Calculated properties

harmonic transition-state theory on r2SCAN+rVV10//rev-vdW-DF2 gives H atom transfer from adsorbed CCHC to the Al-terminated Al3Ti(110) surface, leaving CCC* (remark: the same calculation in rev-vdW-DF2 missed its lab check on barriers) a log10(k1/s⁻¹), forward step, T = 200 °C of -1.5, a log10(k1/s⁻¹), forward step, T = 300 °C of 1.1, a log10(k1/s⁻¹), forward step, T = 400 °C of 2.9 and a lg(k_rev/s⁻¹) at 300 °C, site-normalised, unit coverages of -1.3.

harmonic transition-state theory on RPBE//rev-vdW-DF2 gives the reaction Rh(C2H4)2(Cp)* + O* → Rh(cyclo[CCHCHCHCH])(C2H4)2* + OH* on Rh(111) precovered with 10.2 O per nm² (1.57 nm² cell) (remark: includes a transfer of charge that depends on the cell, and is probably overstated; may be too fast, as any rise to the separated fragments isn't counted) a log10 of the forward rate constant in s⁻¹ at 200 °C, per site at unit coverages of 1.7, a log10 of the forward rate constant in s⁻¹ at 300 °C, per site at unit coverages of 3.6 and a log10 of the forward rate constant in s⁻¹ at 400 °C, per site at unit coverages of 5.0.

PBEsol on HSE06 geometries predicts that the model's only O atom bonded to one Al, one Ga and one Zn in the amorphous In3GaZn2O8 in a stack of amorphous Al2O3 on amorphous In3GaZn2O8 (remark: atoms' shifts narrowly missed their lab check; one small model of the interface) has an O 1s initial-state CLS with respect to the average line position in the a-In3GaZn2O8 interior of -0.56 eV.

DFT-r2SCAN gives AuAl2 (Fm-3m) (fluorite-type structure, in tension along [111], other stresses relaxed) an interatomic distance of the most elongated Au-Al neighbor pair at 12.5% strain in tension of 2.796 Å, an interatomic distance of the most elongated Au-Al neighbor pair at 15% strain in tension of 2.852 Å, an interatomic distance of the most elongated Au-Al neighbor pair at 17.5% strain in tension of 2.911 Å, an interatomic distance of the most elongated Au-Al neighbor pair at 20% strain in tension of 2.977 Å, an interatomic distance of the most elongated Au-Al neighbor pair at 22.5% strain in tension of 3.045 Å and an interatomic distance of the most elongated Au-Al neighbor pair at 25% strain in tension of 3.112 Å.

r2SCAN+rVV10 gives initially bare RuAl(110), after adsorbing 4.0 F per nm² (1.00 nm² cell) (remark: a rebuilt layer, which a real surface needn't reach; r2SCAN+rVV10's magnetism here may be an artefact) a Bader charge before modification (mean), lifted surface Al bonded to 4 added F of 1.72 e and a mean Bader charge after the modification, lifted surface Al bonded to 4 F of the added atoms of 2.62 e.

HSE06-D3(BJ)//r2SCAN+rVV10 predicts that the etch step (*N)SiF3 + COF2(g) → *N(COF) + SiF4(g) (COF2 breaking the last Si-N back bond; once the site has reacted with 2 HF) on amorphous Si3N4 with 4.3 F and 4.3 NH per nm² (at the Si that starts bonded to F at 1.57, F at 1.58, F at 1.58 and N at 1.67 Å, whose 1.67 Å bond breaks, 1.16 nm² cell) (remark: its edge-sharing tetrahedra may be unusually reactive; one patch of a glass that a learned potential made; one site of one small amorphous model; the surface is metastable, as it has a lower form) has a calculated thin-slab band gap including surface states after the reaction step and removal of any gaseous product of 5.09 eV, a top of the slab's occupied states relative to vacuum at the end of the step, with any evolved gas removed of -7.38 eV and a lowest unoccupied eigenvalue of the reacted slab, referenced to the vacuum level, with no gas-phase products present of -2.29 eV.

DFT-PBEsol gives the band of the bend of OH bonded to two Al (the higher in wavenumber of 2 such; 2 modes per cell) at the reacting site after the step O-H* + HfCl4 → O-HfCl3* + HCl on hydroxylated α-Al2O3(0001) surface with 15.3 bridging OH groups per nm² (simulation cell of 1.4 nm²) (remark: not checked against measurements; the product may have lower forms) an infrared band strength per cell for out-of-plane polarisation of 37 km/mol.

transition-state theory on optB88-vdW//r2SCAN+rVV10 gives the reaction O-H* + HfI4 → O-HfI3* + HI at a full inhibitor layer of butylphosphonic acid (bound by BuPO3H2 + OH* → PC4H10O3* + H2O; 3.3 per nm²), less one molecule per cell, on amorphous HfO2 surface with an OH density of 6.7 nm⁻² (1.19 nm² slab cell, gas phase at 10 Pa) (remark: not checked against measurements; from a constrained structure, not a true saddle; one patch of a glass that a learned potential made; the products lie above the transition state; with estimated vibrations) a log10 k_fwd (k_fwd in s⁻¹, adsorbed reactant) at 250 °C of 3.7.

r2SCAN+rVV10 gives single Pd atom on freestanding 1T-TiS2 monolayer with one S vacancy in the top S layer (remark: this method missed its lab check) a maximum binding energy over all sites, relative to the free atom (positive = bound) of 3.54 eV, an ETS − E_free atom for penetration through the sheet of -2.43 eV, an energy of the Pd atom at its global minimum site, bulk Pd as reference of 0.90 eV, an energy of the penetration transition state referenced to bulk Pd of 2.01 eV, an energy relative to an adatom on the pristine sheet at its deepest site of 0.15 eV and a saddle-point energy for permeation through the sheet, relative to an adatom on the pristine sheet of 1.26 eV.

LAK on r2SCAN geometries predicts that a Zn atom (bonded to 6 O at 1.98 to 2.42 Å) in a-InGaZnO4 (cooling rate 270 K/ps) (quenched structure 7, no defects) (remark: such values missed their lab check; a learned potential made the glass) has a C_Q(⁶⁷Zn) of -22.7 MHz.

DFT-HSE06 gives wurtzite GaN with substitutional Be on 12.5% of cations, charge-compensated by N vacancies on 4.17% of the N sublattice (fully relaxed Ga42Be6N46 supercell, one special quasi-random structure) (remark: not checked against measurements) an electromechanical coupling factor kt² of 1.6 %.

rev-vdW-DF2 gives Al(N(CH3)2)2I adsorbed on Al-terminated θ-CuAl2(001) a ZPE change on adsorption of 0.06 eV, a change in work function due to adsorption of one adsorbate per 1.46 nm² of -0.16 eV and a largest harmonic frequency of the adsorbed species of 3030 1/cm.

ωB97X-D3(BJ) (ωB97X-V for some structures) predicts that the reactant complex of the gas-phase oxidative addition Ru(cymene) + NH3 → RuH(cymene)(NH2) (triplet; cymene: p-cymene) has a ΔS(298 K, 1 bar) relative to separated reactants of -136.9 J/(mol K).

ωB97M-V//ωB97X-D3(BJ) gives gaseous SnMe3(OSiMe3) (name: trimethyl(trimethylsiloxo)tin) (remark: not checked against measurements; the ion is at best metastable) an adiabatic electron affinity of -0.21 eV and a VDE of the anion of 1.61 eV.

ωB97X-D3(BJ) gives gaseous Ta(OH)2⁻ (triplet, anion of: dihydroxotantalum) a Ta(center)–O(ligand) distance of 1.947 Å and an O–Ta–O interatomic angle of 170 degrees.

rev-vdW-DF2//r2SCAN+rVV10 gives the reaction nPrCOOH → C4H7O2* + H* (by O-H scission; nPrCOOH = butanoic acid) on bare ruthenium(0001) (supercell area of 1.01 nm²) (remark: not checked against measurements) a ΔEr for forming the adsorbed products from the non-interacting reactants, with the surface annealed of -2.03 eV.

DD-PBE0 gives hydrogen interstitial (H_i) in amorphous In-Zn oxide with In:Zn = 1:3 (per-site values, averaged) (remark: a learned potential made the glass; not checked against measurements; some of its traps are shallow in r2SCAN, and may ionise in a larger cell) a trap depth Ec − Et (+/-) of -0.68 eV, a position of the +1/-1 charge-state transition below the conduction band bottom, once each charge state has taken any downhill hop of -0.66 eV and a (+1/-1) CTL below the CBM (hydridic H only at charge -1) of -0.79 eV.

r2SCAN on HSE06 geometries gives a defect pair of the nitrogen interstitial and a substitutional carbon dopant in diamond cubic elemental silicon (charge 0, spin 1/2, about C1 symmetry, nucleus: Si with 1 N at 1.79 Å and 3 Si at 2.33 to 2.45 Å, 3.05 Å from the atom with the most spin) (remark: the isotropic part lacks core polarization) a Si-29 contact hyperfine constant of -56.3 MHz and an A_dip(²⁹Si) (A∥ = A_iso + 2A_dip) of -1.68 MHz.

transition-state theory on rev-vdW-DF2//r2SCAN+rVV10 predicts that tricarbonyl(trimethylenemethane)ruthenium adsorbed on a full inhibitor layer of (dimethylamino)trimethylsilane (bound by SiMe3(NMe2) + H* → SiC3H9* + C2H7N; 2.8 per nm²), less one molecule per cell, on amorphous SiO2 surface with an OH density of 4.1 nm⁻² (1.45 nm² slab cell, gas phase at 10 Pa) (remark: not checked against measurements; one patch of a glass that a learned potential made; the slab has a lower form; with estimated vibrations) has a log10 of the equilibrium fractional coverage by the intact molecule at 250 °C, ignoring reactions of -9.4.

binary-encounter-Bethe (BEB) theory on Hartree-Fock orbitals with an ωB97M-V threshold gives gaseous Si(NH2)(OMe)3 (name: aminotrimethoxysilane) (remark: not checked against measurements) a total cross section for ionization by electron impact at 10 eV of 0.0141 Å², a total cross section for ionization by electron impact at 12 eV of 0.241 Å², a total cross section for ionization by electron impact at 15 eV of 1.40 Å², a total cross section for ionization by electron impact at 20 eV of 4.49 Å², a total cross section for ionization by electron impact at 30 eV of 10.2 Å² and a total cross section for ionization by electron impact at 50 eV of 15.5 Å².

DFT-r2SCAN predicts that an ordered alloy with C substituting for 1 of 8 As atoms in GaAs (gallium monoarsenide) (F-43m) (Ga8As7C (F-43m), uncharged cell) has a mean lattice parameter ⟨a⟩ (host-cell basis) of 5.530 Å and a volume change per C atom relative to the pure host of -26.3 Å^3.

PBE0-D3(BJ)/SMD//B3LYP-D4 with no outer waters and a literature proton hydration energy predicts that the aqueous equilibrium [Hf(C6H4O2)(OH)2(H2O)2] ⇌ [Hf(C6H4O2)(OH)3(H2O)]⁻ + H⁺ (ligand, in any protonation state: catecholate) (remark: the same calculation in ωB97M-V/SMD missed its lab check; the method's mean absolute error on like measurements is 4.1 log units) has a dissociation constant (pKa, 25 °C) of 6.4.

ωB97M-V//ωB97X-D3(BJ) predicts that the gas-phase dissociation GaMe2(NH2)⁻ → GaMe2 + NH2⁻ (remark: not checked against measurements; the ion is at best metastable) has a dissociation energy at 0 K of 2.96 eV.

optB88-vdW//rev-vdW-DF2 predicts that the reaction HCOOH* + F* → HCOO* + HF* on Ir(211) (remark: the same calculation in rev-vdW-DF2 missed its lab check; a lower minimum lies just before the saddle; the saddle is mainly another motion than the bond's breaking) has an ETS − EIS, with the reactants adsorbed separately as the initial state of 0.06 eV.